crystal  space group  system  functional  remark  result
layered hexagonal (held flat) GaN with Lu on 16.7% of the cation sites  -  clamped to the wurtzite phase's (0001) plane at +2% biaxial strain, one quasi-random Ga40Lu8N48 cell  r²SCAN+rVV10  -  average Bader charge of Ga 1.68 e; average Bader charge of Lu 1.96 e; average Bader charge of N -1.72 e
gaseous GeCl2(PH3)  -  -  PBE0-D3(BJ)  -  Ge-L bond length (L bound through Cl) 2.247 Å; Ge-L bond length (L bound through P) 2.592 Å; partial charge on the central Ge from IAO population analysis 0.45 e; net Bader charge on the Ge center 1.05 e
gas-phase dissociative ionization e⁻ + GaMe2(NHMe) → GaMe(NHMe) + CH3⁺ + 2 e⁻  -  -  B2GP-PLYP-D3(BJ)//ωB97X-D3(BJ)  not checked against measurements  thermochemical threshold at 0 K 12.99 eV
a-InGaZnO4 (cooling rate 270 K/ps)  -  Zn atom (bonded to 4 O; 3.89 Å from the defect) at interstitial H (charge -1; as a hydroxyl; nearest metals Ga at 2.5 Å, Ga at 2.6 Å, Zn at 2.6 Å, Ga at 2.8 Å and Zn at 2.9 Å)  r²SCAN  not checked against measurements; a learned potential made the glass; it may ionize in a larger cell; metals trap two of the electrons, and in HSE06 such forms are almost never as stable as charge +1; without the cell's charged background, about 0.2 eV higher per unit of positive charge; with the core hole its sign may differ  initial-state zinc 1s core-electron binding energy minus its mean value in the film without defects 0.38 eV; initial-state ΔBE(Zn 1s) vs. the same atom without the defect 0.38 eV
Zn-Si co-doped wurtzite Al0.67Sc0.33N with 2.08% Zn and 2.08% Si on the cation sites  -  stress-free, one quasi-random Al30Sc16SiZnN48 cell  r²SCAN  the same calculation in r2SCAN+rVV10 missed its lab check  high-frequency relative permittivity ε∞ perpendicular to c 4.98; high-frequency dielectric constant parallel to the c axis 5.24
single W adatom on 1 ML pseudomorphic Pt/Ru(0001)  -  -  r²SCAN+rVV10  the added element's arrangement is assumed  adatom–surface-atom exchange energy -2.779 eV
macedonite (PTO)  -  As_O defect, on the 1b site with 1 Ti neighbours at a mean 1.76 Å  DD-RSH-CAM  this method missed its lab check  (3+/-) charge transition level above the VBM 1.87 eV; (3+/-) charge transition level below the CBM 2.01 eV
pre-reactive complex for the oxidative addition reaction Ni(CO)3 + HI → NiHI(CO)3 in the gas phase  -  singlet  ωB97X-V  -  r_I–H (bond cleaved in the reaction) 1.61 Å; Mayer bond order of the reaction's scissile I–H bond 0.97; distance between the Ni and I atoms that become bonded in the reaction 2.69 Å; Mayer bond order (MBO) of the Ni–I bond created during the reaction 0.36; distance between the Ni and H atoms that become bonded in the reaction 3.41 Å; Mayer bond order (MBO) of the Ni–H bond created during the reaction 0.00
clean Cu(111)  -  reaction [C2F3O2]* + Ru(tmm)(CO)3 → [C2F3O2]Ru(tmm)(CO)2* + CO (Ru(tmm)(CO)3 = tricarbonyl(trimethylenemethane)ruthenium) at a full inhibitor layer of CF3COOH (bound by CF3COOH → C2O2F3* + ½ H2; 6.1 per nm²), less one molecule per cell,, 1.48 nm² cell, gas at 10 Pa  transition-state theory on rev-vdW-DF2//r²SCAN+rVV10  not checked against measurements; no saddle was found; the products lie above the transition state; with estimated vibrations  log10 γ (γ = reaction probability per collision) at 250 °C -23.7
rearranged configuration of a-Si3N4 with surface NH2 and NH after Br-for-NH2 substitution at 0.9 nm⁻²  -  1.16 nm² cell  r²SCAN+rVV10  one patch of a glass that a learned potential made  mean Bader charge of added Br bonded to 1 Si -0.75 e; mean Br-Si bond length for added Br bonded to 1 Si 2.301 Å
inward diffusion of P at the Al-terminated Al3Ta(110) surface  -  1.4 P atoms/nm², from its most stable site on the surface to that 2.15 to 5 Å deep  r²SCAN+rVV10 + harmonic transition-state theory on rescaled rev-vdW-DF2 geometries and vibrations  not checked against measurements; the saddle leads to a state with a displaced host atom  log₁₀[k(200 °C)/s⁻¹] -42.6; log₁₀[k(300 °C)/s⁻¹] -32.9; log₁₀[k(400 °C)/s⁻¹] -26.2
alpha-cristobalite SiO2 (101) surface carrying 4.9 × 10¹⁴ single silanols/cm²  -  band of the O-H stretch of weakly hydrogen-bonded OH bonded to Si (2 modes per cell) at the reacting site before the step O-H* + SiMe2(NMe2)2 → O-SiMe2(NMe2)* + HNMe2, 1.6 nm² cell  GGA-PBEsol  -  ⟨d⟩ of the stretching bonds 0.985 Å
In-substituted SiGe (F-43m, 1.56% In occupancy on the Ge site, 3.7×10²⁰ cm⁻³)  -  ordered alloy, periodic array of neutral dopants, at the undoped r2SCAN lattice, no spin-orbit coupling  TASK on r²SCAN geometries  not checked against measurements  doping shift ΔEv of the lowest-energy component of the split VB edge -0.553 eV; Bloch spectral weight of the lowest level of the split VBM 10 %; shift of the second-lowest VBM sublevel (doped − undoped) 0.117 eV; Bloch spectral weight of the second level of the split VBM in order of increasing energy 89 %
gas-phase proton-transfer reaction CuI + N2H4 → Cu(NH2NH) + HI  -  -  collision-limit rate theory on PW6B95-D3(BJ)//ωB97X-D3(BJ)  the same calculation in ωB97M-V missed its lab check on rates; no saddle was found, and the real rate may be far lower; the pair may be trapped as a complex  log10 of an upper limit on the rate constant (cm³ molecule⁻¹ s⁻¹) at 100 °C in the high-pressure limit -35.3; log10 of an upper limit on the rate constant (cm³ molecule⁻¹ s⁻¹) at 200 °C in the high-pressure limit -29.7; log10 of an upper limit on the rate constant (cm³ molecule⁻¹ s⁻¹) at 300 °C in the high-pressure limit -26.0; log10 of an upper limit on the rate constant (cm³ molecule⁻¹ s⁻¹) at 400 °C in the high-pressure limit -23.5
diamond cubic Si  Fd-3m  Cd on Si's site, charge 0, spin 1, about C3v symmetry, nucleus: Cd with 4 Si at 2.47 to 2.58 Å, part of the defect, 2.57 Å from the atom with the most spin  HSE  the ground state is unsure  Voronoi spin population of the atom 0.246 electrons; s-orbital spin population in the atom's PAW sphere -0.008 electrons; atomic p spin population ρp (PAW sphere) 0.140 electrons; integrated d spin density inside the atomic PAW sphere 0.026 electrons; Nf↑ − Nf↓ in the atom's PAW sphere 0.002 electrons
intermetallic Al5Mo  No. 167  Mo lattice sites left vacant at random, 6.2 per 100 lattice sites, or 38% of the Mo sites, atoms at rest, averaged over directions  r²SCAN + Kubo-Greenwood on PBEsol geometries  not checked against measurements  ρ0 146 μΩ cm; concentration-normalised residual resistivity of the defects 23 μΩ cm per % of sites
MoN (molybdenum mononitride)  No. 62  interstitial tungsten diffusion, axes b < c < a  r²SCAN  not checked against measurements; the perfect host can distort, which makes this less sure  migration energy along [010] 2.43 eV; Em (3D) 2.72 eV; solution energy at the highest saddle point, relative to bulk W 11.23 eV; energy of the true interstitial relative to the lowest-energy configuration, in which it occupies a host site 0.24 eV; direct interstitial hopping barrier (no intermediate substitutional configuration) 2.76 eV
fluorinated monoclinic HfO2(-111), with 18.3 F per nm²  -  one impact of a neutral 25 eV Ar atom, incident along the normal, aimed at a point 0.1 Å from the middle of the widest gap between the top atoms, on a line that passes 1.73 Å from F 1.0 Å above the top and 1.85 Å from F 0.3 Å above the top, slab at 0 K  r²SCAN  not checked against measurements; one trajectory, not a mean; too near zero to tell its sign  reaction energy for initial slab + free projectile → relaxed slab + outgoing species at rest -0.01 eV
rutile TiO2 with 1 La_Ti and 1 Li_i per 8-f.u. cell  -  lowest arrangement found, stress-free, space group P1  DD-PBE0 on r²SCAN+rVV10 geometries  not checked against measurements; the rutile cell is partly reconstructed  calculated bandgap 4.40 eV
V2AlC  P63/mmc  Cu migration by the vacancy mechanism, on Al's site, paired with a vacancy of Al  RPBE on r²SCAN geometries  not checked against measurements; activation energies built on it missed their lab check  migration energy in the (001) plane 0.78 eV; highest saddle-point energy for solute jumps, relative to the most stable solute–vacancy pair 0.73 eV
an isolated pair of neutral Br and I atoms  -  lowest electronic state found, classical scattering by the repulsive part of the potential, by centre-of-mass energy  scalar-relativistic LDA  not checked against measurements  cross section for momentum transfer at an energy of 100 eV 5.28 Å²; cross section for momentum transfer at an energy of 300 eV 3.28 Å²; cross section for momentum transfer at an energy of 1000 eV 1.80 Å²; cross section for momentum transfer at an energy of 3000 eV 0.940 Å²
As on Ga's site with added H near the interface of Al2O3 on As-terminated In0.5Ga0.5As(001)  -  8.3 Å into the In0.5Ga0.5As from interface 1, the upper As-terminated (001) face of In0.5Ga0.5As against Al2O3  HSE  one site in one model; one charge is only metastable; the passivant doesn't stay bonded at the defect; this method missed its lab check  thermodynamic charge-state transition energy (+1/0) from the valence band top of In0.5Ga0.5As 0.79 eV; thermodynamic charge-state transition energy (+1/-1) from the valence band top of In0.5Ga0.5As 0.71 eV
clean W(110)  -  reaction Hf(NEtMe)4 → Hf(NEtMe)3* + NEtMe* (Hf(NEtMe)4 = tetrakis(ethylmethylamido)hafnium) at a full inhibitor layer of ethanol (bound by EtOH → C2H5O* + ½ H2; 6.7 per nm²), 1.48 nm² cell, gas at 10 Pa  transition-state theory on optB88-vdW//r²SCAN+rVV10  not checked against measurements; from a constrained structure, not a true saddle; the final products' energy is unknown; the inhibitors move aside, over an unknown barrier; with estimated vibrations  log₁₀ of the net reaction rate per surface site (s⁻¹) at 150 °C, side reactions ignored -64.2; log₁₀ of the net reaction rate per surface site (s⁻¹) at 250 °C, side reactions ignored -53.3; log₁₀ of the net reaction rate per surface site (s⁻¹) at 350 °C, side reactions ignored -45.8
NiSi  Pnma  Ag on Ni's site  r²SCAN + defect scattering theory  not checked against measurements  orientationally averaged specific residual resistivity (dilute limit) 1.79 μΩ cm per at.%; a-axis residual resistivity per atomic percent in the dilute limit 1.36 μΩ cm per at.%; dilute-limit defect resistivity per at.% for current along b 2.16 μΩ cm per at.%; c-axis residual resistivity per atomic percent in the dilute limit 1.85 μΩ cm per at.%